## monoclinic Ra₂NaAg₃Si₂S₈ (#3)
HSE12s results
remark: doubtful: it includes the strain energy of another functional's geometry
ΔH_mix relative to RaAg₂SiS₄ (I222) and RaNa₂SiS₄ (I222): -1.866 meV atom⁻¹